Task: estimate the r2SCAN result for the point defect $\mathrm{V_{In}}^{×}$ in tetragonal ordered Al$_{0.75}$In$_{0.25}$ (space group I4/mmm, no. 139) (36 atoms per supercell).
Answer: density of states N(E) averaged over approximately E$_{F}$ ± 0.4 eV 0.427 states/eV per atom

Task: estimate the HSE06@PBE result for the (010) cotunnite-type calcium dihydride surface (space group Pnma, no. 62) (slab thickness = 8.9 Å).
Answer: calculated band-gap energy 4.22 eV

Q: What does EAM (force field) give for tetragonal Fe$_{2}$Pt$_{3}$Pd$_{3}$ (space group P4mm, no. 99)?
A: The Hill-averaged shear modulus G$_{H}$ is 70.42 GPa, the E$_{VRH}$ is 191.8 GPa, the elastic stiffness coefficient c$_{11}$ is 291.0 GPa, the elastic stiffness coefficient c$_{12}$ is 202.7 GPa, the elastic stiffness coefficient c$_{13}$ is 200.3 GPa and the elastic stiffness coefficient c$_{33}$ is 287.4 GPa.

Q: What does MACE-MPA-0 (machine-learned potential) give for the (110) tetragonal CoRuGeSi surface (space group P4mm, no. 99) (slab thickness = 6.6 Å)?
A: The surface energy is 1.19 J m-2.